Calculated properties

crystal, space group, system, method, remark, result
gas-phase reaction Ba(acnac)2 → Ba(acnac) + acnac, -, acnac: 4-methylamino-3-penten-2-onato, a collision-limit estimate on CCSD(T)//PBE0-D3(BJ), not checked against measurements, upper-limit estimate of log10(k∞ / s⁻¹) at T = 200 °C -26.0; upper-limit estimate of log10(k∞ / s⁻¹) at T = 300 °C -17.9; upper-limit estimate of log10(k∞ / s⁻¹) at T = 400 °C -12.2
Dy-doped tetragonal (P42/nmc) ZrO2 with Dy on 18.8% of cation sites and compensating vacancies on 4.69% of O sites, -, "σ = 0, single SQS configuration, Zr26Dy6O61", r²SCAN+rVV10, nearer to cubic than to tetragonal, CN_eff(Dy) 7.8; mean Dy bond length 2.332 Å; CN_eff(Zr) 6.8; mean Zr bond length 2.157 Å; CN_eff(O) 3.6; mean O bond length 2.182 Å
AlCpCl2 adsorbed on Al/Ni-terminated NiAl(110), -, -, rev-vdW-DF2, -, "d_min(Al–Ni), adsorbate Al to surface Ni 2.31 Å; shortest bond from adsorbate Al to surface Al 3.02 Å; d_min(Cl–Al), adsorbate Cl to surface Al 2.50 Å; longest C-C bond length in the adsorbate 1.46 Å; d(Al–C) in the adsorbate 2.04 Å; d(Al–Cl) in the adsorbate 2.30 Å"
CH3CH(CH3)CH3 adsorbate on an ε-TaN(10-11) slab with N termination, -, -, rev-vdW-DF2, -, "ΔE_ZPE,ads 0.01 eV; net adsorbate charge (Bader partitioning of the electron density) -0.04 e; ΔΦ (after minus before adsorption) at one adsorbate per 1.12 nm² -0.41 eV; maximum harmonic vibrational wavenumber of the adsorbate 3007 cm⁻¹"
nitrided SiO2 on the polar faces of 4H-SiC, -, added O atom (bonded to 1 C at 1.43 Å and 1 Si at 1.73 Å with an angle of 123°; 0.6 Å into the amorphous SiO2 from the interface at the C face (000-1) of 4H-SiC) at interstitial O (charge -2; 0.6 Å into the amorphous SiO2 from the interface at the C face (000-1) of 4H-SiC) in a stack, HSE06, one small model of the interface; a lower structure may be missing, O IAO charge (ground state) -0.66 e
"fluorinated MgO(111), with 13.1 bridging F per nm²", -, "surface O atom (bonded to 3 Mg, and to O of the adsorbate; 2.7 Å below the adsorbate-free surface's top heavy atom) beside adsorbed atomic O, adsorbed at an areal density of 1.09/nm²", r²SCAN+rVV10, a bond of the surface opens, bond length d(O-Mg) 1.93 Å; O–O(adsorbate) bond length 1.42 Å
amorphous SiO2 with 4.1 OH per nm², -, "band of the antisymmetric Si-O stretch of O bonded to C and Si (mixed with the skeletal bend at Si bonded to C and three O; one mode per cell) at the reacting site after the step O-H* + SiPh(OMe)3 → O-SiPh(OMe)2* + MeOH, 1.5 nm² cell", r²SCAN+rVV10, "not checked against measurements; one small patch, and a learned potential made the glass; the product may have lower forms", "integrated IR absorption intensity per cell, polarised along the surface normal 30 km/mol"
"Ge(OSiH3)2(SiH3)-SiH3 + OH⁻(aq) (Ge–Si cleavage, cluster model of SiGe under native oxide)", -, "3 additional explicit water molecules, 1 M etchant, associative mechanism", ωB97M-V/SMD//B3LYP-D4, "this method missed its lab check; no saddle was found, so a constrained structure stands in for it", second-step (Ge–Si bond scission) transition-state electronic energy relative to the reactants at infinite separation 3.4 kJ mol⁻¹
low-density a-InGaZnO4 (ρ = 5.53 g/cm³), -, "In atom (neighbours O at 2.10, 2.11 and 2.11 Å; nearest metal Zn at 2.74 Å; 2.06 Å from the defect) with the most spin in its sphere at an O vacancy holding one H (charge 0; as H on metal; the missing O was bonded to 2 In, 1 Ga and 1 Zn; nearest metals Zn at 1.6 Å, In at 2.1 Å, In at 2.7 Å, Ga at 3.2 Å and Zn at 3.5 Å)", r2SCAN, not checked against measurements; a learned potential made the glass; this method's Ga and In couplings were 30 to 70% too small in two measured radicals; the isotropic part lacks core polarization; this form is never the stable one in HSE06, isotropic hyperfine parameter a for In-115 4945 MHz; ¹¹⁵In hyperfine coupling tensor principal component (smallest in magnitude) 4847 MHz; principal hyperfine parameter Aii of ¹¹⁵In (second largest in magnitude) 4850 MHz; principal ¹¹⁵In hyperfine coupling constant of greatest magnitude 5138 MHz
"hydroxylated monoclinic HfO2(-111), with 2.3 terminal OH and 2.3 bridging OH per nm²", -, "surface Hf atom (bonded to 6 O, and to O of the adsorbate; 1.5 Å below the adsorbate-free surface's top heavy atom; one of 2 alike) beside the adsorbed product of the step O-H* + Hf(OtBu)4 → O-Hf(OtBu)3* + tBuOH, coverage 0.76 per nm²", HSE06 ΔSCF on r²SCAN+rVV10 geometries, "its lab check passed, but had no case like this; the product may have lower forms; less sure for a transition metal in a compound", Hf 4f7/2 CLS relative to the substrate component 0.24 eV
gaseous [AlMe2(OiPr)]2, -, name: isopropoxodimethylaluminium dimer, ωB97M-V//ωB97X-D3(BJ), not checked against measurements, vertical ionization potential 8.94 eV; adiabatic ionization energy 8.13 eV
all-amorphous HfO2-on-In3GaZn2O8 stack, -, Zn atom (bonded to 3 O at 1.91 to 2.01 Å and 1 N at 2.07 Å; bonded to the added N; 1.4 Å into the amorphous In3GaZn2O8 from the interface) at N on O's site with added H (charge 0; 2.4 Å into the amorphous In3GaZn2O8 from the interface) in a stack, r²SCAN ΔSCF on HSE06 geometries, atoms' shifts narrowly missed their lab check; one small model of the interface; a lower structure may be missing, Zn 2p binding energy shift relative to the average inside the defect-free amorphous In3GaZn2O8 -0.08 eV
reaction PH2Br(g) → PHBr(g) + H(g), -, -, ωB97M-V//ωB97X-D3(BJ), not checked against measurements, bond dissociation energy (BDE) at 0 K 3.28 eV
PF3 on the mixed cobalt/silicon-terminated CoSi (100) surface, -, -, optB88-vdW//rev-vdW-DF2, the same calculation in rev-vdW-DF2 missed its lab check, "Ead (negative = bound) -1.84 eV; formation energy taking HF(g), PH3(g) and H2(g) as reference states -3.38 eV"
amorphous oxide with a metal composition of In:Ga:Zn = 3:1:2, -, "In atom (bonded to 5 O; 4.00 Å from the defect) at an O vacancy (charge 0; the missing O was bonded to 2 In and 1 Ga; nearest metals In at 1.7 Å, In at 1.9 Å, Ga at 2.3 Å, In at 3.3 Å and In at 3.7 Å)", r2SCAN, not checked against measurements; a learned potential made the glass; it may ionize in a larger cell; with the core hole its sign may differ, initial-state In 1s core-level binding energy shift relative to the In average in the defect-free film 0.12 eV; initial-state In 1s core-level binding energy shift relative to the same atom in the defect-free structure 0.01 eV
"aqueous cleavage of the Si-C bond of Si(OH)3-CH=CH2 (a cluster model of a low-k film, as made or after a plasma) by water", -, "microsolvated by 3 additional waters, in pure water, direct adduct-free channel, not the lowest channel located", LC-ωPBE-D3(BJ)/SMD//B3LYP-D4, this method missed its lab check, largest free energy barrier at 25 °C measured from the reactants or any preceding minimum 174.2 kJ mol⁻¹
wurtzite AlN alloyed with Cr at 16.7% of the cation sites, -, "zero stress, single Al40Cr8N48 SQS, homogeneous polarization switching via the nonpolar h-BN-like phase", LDA, not checked against measurements; an electronic state is unsure, "polarisation switching barrier 87.5 meV per formula unit; energy of the switched state relative to the initial state, with the dopant sites unchanged 4.7 meV per formula unit"
"fluorinated bixbyite In2O3(111), with 3.4 F per nm²", -, "reaction InCl* + 2 F* → In vacancy + InF2Cl(g) at a top In atom (originally bonded to 3 O and 3 F), 1.78 nm² cell", r²SCAN+rVV10, not checked against measurements, etch product desorption energy 6.39 eV
Si2N2O, Cmc21, "C on N's site, charge 0, spin 1/2, about C1 symmetry, nucleus: O with 2 Si at 1.62 to 1.63 Å, 2.82 Å from the atom with the most spin", DD-PBE0 on HSE06 geometries, -, isotropic ¹⁷O HFCC -6.18 MHz; ¹⁷O axial hyperfine parameter b with A∥ = a + 2b -3.27 MHz; e²qQ/h for ¹⁷O -5.22 MHz; local spin population from Voronoi analysis 0.019 electrons
elementary step NH2* + O* → NH* + OH* on Pt(111), -, -, harmonic transition-state theory on optB88-vdW//rev-vdW-DF2, the same calculation in rev-vdW-DF2 missed its lab check on barriers, "base-10 logarithm of the per-site forward rate constant in s⁻¹ at 200 °C and unit coverages 3.8; base-10 logarithm of the per-site forward rate constant in s⁻¹ at 300 °C and unit coverages 5.5; base-10 logarithm of the per-site forward rate constant in s⁻¹ at 400 °C and unit coverages 6.6; log10 of the reverse rate constant in s⁻¹ at 300 °C, per site at unit coverages 4.5"
rutile-type TiO2, -, "C2/c film in (111) orientation, strained +0.5% along both in-plane directions", r²SCAN+rVV10, not checked against measurements; its symmetry isn't settled, mean titanium–ligand distance 1.957 Å; shortest Ti–ligand distance 1.917 Å; CN_eff(Ti) 6; maximum atomic displacement of Ti relative to its ideal position 0.05 Å; maximum atomic displacement of O relative to its ideal position 0.01 Å
two-atom system of uncharged Co and Mo in free space, -, "lowest-energy state found, zero impact parameter, as a function of c.m. collision energy", scalar-relativistic LDA, not checked against measurements, distance of closest approach r0 at E = 1000 eV 0.598 Å; distance of closest approach r0 at E = 3000 eV 0.4194 Å
gas-phase dissociation MeSO3H⁻ (in loosely held pieces) → SO2(OH)⁻ + CH3, -, parent molecule: methanesulfonic acid, ωB97M-V//ωB97X-D3(BJ), not checked against measurements, dissociation energy at 0 K 0.13 eV
interstitial H near the SiO2/Si(111) interface, -, "Δz = 2.5 Å into Si from interface 2, 2 Si bonded in the +1 state, 1 Si in the -1 state", HSE06, one site in one model; this method missed its lab check, "defect level (+1/-1) above EV of silicon 0.77 eV; CTL (+1/-1) depth below the Si CBM 0.35 eV; E(+1/-1) − EV, with EV of amorphous SiO2 4.42 eV; trap level (+1/-1) below EC of a-SiO2 3.05 eV"
amorphous Ga-Zn oxide (Ga:Zn = 1:2), -, "Zn atom (bonded to 5 O; to 4 O without the defect; 3.21 Å from the defect) at interstitial H (charge -1; as a hydroxyl; nearest metals Ga at 2.3 Å, Ga at 2.5 Å, Ga at 2.6 Å, Zn at 3.1 Å and Zn at 3.1 Å)", r2SCAN, "not checked against measurements; a learned potential made the glass; metals trap two of the electrons, and in HSE06 such forms are almost never as stable as charge +1; without the cell's charged background, about 0.2 eV higher per unit of positive charge; with the core hole its sign may differ", initial-state Zn 1s core-level binding energy shift relative to the Zn average in the defect-free film 0.21 eV; initial-state Zn 1s core-level binding energy shift relative to the same atom in the defect-free structure -0.08 eV
reactant-side complex along the gas-phase abstraction path from AlCl3 + CH3 to AlCl2 + CH3Cl, -, multiplicity: doublet, PBE0-D3(BJ)//ωB97X-D3(BJ), not checked against measurements, H − H(separated reactants) at 298 K -48.0 kJ mol⁻¹
MeSO3H adsorbed on bare Ru(0001), -, "molecular adsorption, coverage 0.99 nm⁻²", rev-vdW-DF2, "at best metastable, as a reacted form is lower in r2SCAN+rVV10", d_min(O_ads-Ru_surf) 2.31 Å
"Ni-substituted tetragonal MoSi2(110) (one Mo site, 0.1 Å below the Mo/Si-terminated surface)", -, -, rev-vdW-DF2, this method missed its lab check on pure metals, "substitution energy E_sub (Ni from FM bulk Ni, Mo to bulk Mo) -0.64 eV; solute segregation energy (zero at the corresponding site 4.6 Å deep, negative where this site is more stable) -2.75 eV"
amorphous oxide with a metal composition of In:Ga:Zn = 1:1:2, -, "O atom (bonded to 1 In, 1 Ga and 2 Zn at 2.06 to 2.14 Å), defect-free quenched configuration #3", r²SCAN with semicore states, such values missed their lab check; a learned potential made the glass, ¹⁷O quadrupolar coupling constant C_Q 1.67 MHz
contact between (111)-oriented fcc Ir and (110)-oriented CsCl-type RuSi, -, "bottom-up layer order, 13:7 surface-cell ratio, up to 1% applied strain, close-packed rows parallel", r²SCAN + Landauer transport, this method missed its lab check on sharp joins of pure metals; an idealized interface, area-normalized resistance 3.31 fΩ m²; R̄ (incident from bottom Ir) 89.0 %; ⟨R⟩ from the top RuSi side 47.8 %; area-normalized Landauer conductance 0.2067 ×10¹⁵ S/m²
amorphous oxide with a metal composition of In:Ga:Zn = 10:1:1, -, "In atom (with a share of the trapped electrons; neighbours O at 2.10, 2.12, 2.20, 2.30 and 2.39 Å; nearest metal In at 3.15 Å; 2.09 Å from the defect) at an O vacancy (charge 0; the missing O was bonded to 3 In; nearest metals In at 1.7 Å, In at 2.1 Å, In at 2.1 Å, In at 3.1 Å and In at 3.6 Å)", r2SCAN, a learned potential made the glass, s-electron gain inside the atomic sphere vs. the same atom with no defect 0.05
amorphous In-Zn-O with In:Zn = 1:3, -, "Zn atom (with a share of the trapped electrons; neighbours O at 1.94, 2.06 and 2.33 Å; nearest metal Zn at 2.44 Å; 2.71 Å from the defect) at interstitial H (charge -1; as a hydroxyl; nearest metals Zn at 2.2 Å, Zn at 2.4 Å, Zn at 2.4 Å, In at 2.6 Å and Zn at 2.7 Å)", r2SCAN, "not checked against measurements; a learned potential made the glass; it may ionize in a larger cell; metals trap two of the electrons, and in HSE06 such forms are almost never as stable as charge +1; includes a lasting rearrangement of the glass; without the cell's charged background, about 0.2 eV higher per unit of positive charge; with the core hole its sign may differ", initial-state Zn 1s core-level binding energy shift relative to the Zn average in the defect-free film 0.76 eV; initial-state Zn 1s core-level binding energy shift relative to the same atom in the defect-free structure 0.88 eV